formula; space group; system; functional; remark; result
ordered Hf0.5Zr0.5O2; Cmmm, No. 65; Li_i; r2SCAN with HSE06 band edges + a polaron self-interaction correction; "the carriers may be the host's own; a lower state may be missing"; "zero-phonon line for hole capture in charge state 0 4.76 eV; reorganisation energy λ for hole capture by a centre of charge 0 0.86 eV; mean energy of the phonons coupled to hole capture by a centre of charge 0 79 meV; lower bound on the Huang–Rhys factor S for hole capture in charge state 0 10.9; classical barrier for nonradiative hole capture in charge state 0 4.41 eV; full width at half maximum of the emission band at 300 K for hole capture at charge 0 0.64 eV"
ordered Mg0.5Zn0.5Se; P-4m2, No. 115; Pt_Mg, ordered phase of the alloy; DD-RSH-CAM; -; "zero-phonon line for hole capture in charge state -1 2.35 eV; reorganisation energy λ for hole capture by a centre of charge -1 0.92 eV; mean energy of the phonons coupled to hole capture by a centre of charge -1 17 meV; lower bound on the Huang–Rhys factor S for hole capture in charge state -1 54.0; classical barrier for nonradiative hole capture in charge state -1 0.56 eV; emission maximum assuming radiative hole capture by a center of charge -1 1.44 eV"
Al2SbAs; P-4m2; interstitial W, an ordered alloy; DD-RSH-CAM; "a lower state may be missing; this method missed its lab check on levels"; "zero-phonon line for hole capture in charge state 0 0.93 eV; reorganisation energy λ for hole capture by a centre of charge 0 0.12 eV; mean energy of the phonons coupled to hole capture by a centre of charge 0 33 meV; lower bound on the Huang–Rhys factor S for hole capture in charge state 0 3.7; classical barrier for nonradiative hole capture in charge state 0 1.31 eV; emission maximum assuming radiative hole capture by a center of charge 0 0.80 eV"
ordered Ga0.75Al0.25P; P-43m, No. 215; Ni_Ga, ordered phase of the alloy; r2SCAN with HSE06 band edges; this method missed its lab check on levels; "0–0 transition energy for electron capture starting from charge state 0 1.41 eV; structural relaxation energy after a defect of charge 0 captures an electron 0.19 eV; average vibrational quantum for electron capture by a centre of charge 0 32 meV; Huang–Rhys factor S (lower bound, electron capture, q = 0) 5.9; classical barrier for nonradiative electron capture in the 0 charge state 1.98 eV; spectral width of the emission at T = 300 K (e⁻ capture, initial q = 0) 0.25 eV"
ordered Mg0.5Zn0.5O; Pmc21, No. 26; Li_Zn, ordered phase of the alloy; hybrid DFT (HSE06); "a lower state may be missing; a charge may not be stable; not checked against measurements"; "0–0 transition energy for electron capture starting from charge state 0 3.20 eV; structural relaxation energy after a defect of charge 0 captures an electron 1.16 eV; average vibrational quantum for electron capture by a centre of charge 0 54 meV; Huang–Rhys factor S (lower bound, electron capture, q = 0) 21.5; classical barrier for nonradiative electron capture in the 0 charge state 0.90 eV; peak photon energy emitted if electron capture by the 0 charge state is radiative 2.04 eV"
ordered Ga0.25Al0.75P; P-43m, No. 215; Cr_Al, ordered phase of the alloy; r2SCAN with HSE06 band edges; this method missed its lab check on levels; "0–0 transition energy for electron capture starting from charge state +1 1.54 eV; structural relaxation energy after a defect of charge +1 captures an electron 0.25 eV; average vibrational quantum for electron capture by a centre of charge +1 37 meV; Huang–Rhys factor S (lower bound, electron capture, q = +1) 6.7; classical barrier for nonradiative electron capture in the +1 charge state 1.65 eV; spectral width of the emission at T = 300 K (e⁻ capture, initial q = +1) 0.29 eV"
zircon-type ZrSiO4; -; Ru_Zr; DD-RSH-CAM; -; "0–0 transition energy for electron capture starting from charge state 0 5.21 eV; structural relaxation energy after a defect of charge 0 captures an electron 1.57 eV; average vibrational quantum for electron capture by a centre of charge 0 89 meV; Huang–Rhys factor S (lower bound, electron capture, q = 0) 17.6; classical barrier for nonradiative electron capture in the 0 charge state 2.11 eV; peak photon energy emitted if electron capture by the 0 charge state is radiative 3.64 eV"
InAlP2; P-4m2; K on Al's site; DD-RSH-CAM; -; "0–0 transition energy for electron capture starting from charge state -1 1.21 eV; structural relaxation energy after a defect of charge -1 captures an electron 0.27 eV; average vibrational quantum for electron capture by a centre of charge -1 32 meV; Huang–Rhys factor S (lower bound, electron capture, q = -1) 8.5; classical barrier for nonradiative electron capture in the -1 charge state 0.82 eV; peak photon energy emitted if electron capture by the -1 charge state is radiative 0.94 eV"
ordered Mg0.75Cd0.25Te; P-43m, No. 215; Gd_Cd, ordered phase of the alloy; DD-RSH-CAM; "a lower state may be missing; a charge may not be stable; this method missed its lab check on levels"; "zero-phonon line for hole capture in charge state 0 3.13 eV; reorganisation energy λ for hole capture by a centre of charge 0 0.76 eV; mean energy of the phonons coupled to hole capture by a centre of charge 0 19 meV; lower bound on the Huang–Rhys factor S for hole capture in charge state 0 39.8; classical barrier for nonradiative hole capture in charge state 0 1.83 eV; emission maximum assuming radiative hole capture by a center of charge 0 2.36 eV"
ordered GeSe0.75S0.25; P-1, No. 2; W_Ge, ordered alloy, host site 2i (neighbors: 1 × S, 2 × Se, ⟨d⟩ = 2.53 Å); DD-RSH-CAM; -; "zero-phonon line for hole capture in charge state 0 0.74 eV; reorganisation energy λ for hole capture by a centre of charge 0 0.28 eV; mean energy of the phonons coupled to hole capture by a centre of charge 0 24 meV; lower bound on the Huang–Rhys factor S for hole capture in charge state 0 11.7; classical barrier for nonradiative hole capture in charge state 0 0.19 eV; emission maximum assuming radiative hole capture by a center of charge 0 0.46 eV"
rhombohedral AlLaO3; -; Bi_La; DD-RSH-CAM; "a less sure level; a charge may not be stable"; "zero-phonon line for hole capture in charge state -1 5.68 eV; reorganisation energy λ for hole capture by a centre of charge -1 1.18 eV; mean energy of the phonons coupled to hole capture by a centre of charge -1 61 meV; classical barrier for nonradiative hole capture in charge state -1 4.28 eV; emission maximum assuming radiative hole capture by a center of charge -1 4.50 eV; full width at half maximum of the emission band at 300 K for hole capture at charge -1 0.69 eV"
GaAl7N8; Cm; Re on Ga's site, an ordered alloy; r2SCAN with HSE06 band edges; -; "0–0 transition energy for electron capture starting from charge state +2 2.81 eV; structural relaxation energy after a defect of charge +2 captures an electron 0.65 eV; average vibrational quantum for electron capture by a centre of charge +2 81 meV; Huang–Rhys factor S (lower bound, electron capture, q = +2) 8.0; classical barrier for nonradiative electron capture in the +2 charge state 1.79 eV; spectral width of the emission at T = 300 K (e⁻ capture, initial q = +2) 0.56 eV"
MgZn7Se8; F-43m; Sb on Zn's site, an ordered alloy, on the 4b site with 4 Se neighbours at a mean 2.47 Å; hybrid DFT (HSE06); -; "zero-phonon line for hole capture in charge state 0 1.97 eV; reorganisation energy λ for hole capture by a centre of charge 0 0.59 eV; mean energy of the phonons coupled to hole capture by a centre of charge 0 14 meV; lower bound on the Huang–Rhys factor S for hole capture in charge state 0 40.7; classical barrier for nonradiative hole capture in charge state 0 0.81 eV; emission maximum assuming radiative hole capture by a center of charge 0 1.38 eV"
ordered GeSe0.25S0.75; P-1, No. 2; O_S, ordered alloy, Wyckoff position 2i, coordinated by 3 Ge at an average distance of 2.43 Å; r2SCAN+rVV10 with HSE06 band edges; -; zero-phonon line for hole capture in charge state -2 1.37 eV
ferroelectric NbLiO3; R3c, No. 161; Pt_Li; r2SCAN with HSE06 band edges; -; "zero-phonon line for hole capture in charge state -1 2.98 eV; reorganisation energy λ for hole capture by a centre of charge -1 0.99 eV; mean energy of the phonons coupled to hole capture by a centre of charge -1 50 meV; lower bound on the Huang–Rhys factor S for hole capture in charge state -1 19.7; classical barrier for nonradiative hole capture in charge state -1 1.01 eV; full width at half maximum of the emission band at 300 K for hole capture at charge -1 0.61 eV"
alpha-GeSe; Pnma; Au on Ge's site; r2SCAN+rVV10 with HSE06 band edges; this method missed its lab check on levels; "zero-phonon line for hole capture in charge state -3 0.99 eV; reorganisation energy λ for hole capture by a centre of charge -3 0.18 eV; classical barrier for nonradiative hole capture in charge state -3 0.92 eV"